[r2SCAN] ReMnGe2 in R3: magnetic moment per atom = 0.00 μB per atom
[r2SCAN+rVV10] tetragonal LaBi2ScO6 in P4/mmm, No. 123: magnetic moment per atom = 0.00 μB per atom
[r2SCAN+rVV10] Ga2SiTe5 in C2/m: magnetic moment per atom = 0.00 μB per atom
[r2SCAN] rhombohedral Ba2Cu6Ga11 in R-3m, No. 166: magnetic moment per atom = 0.00 μB per atom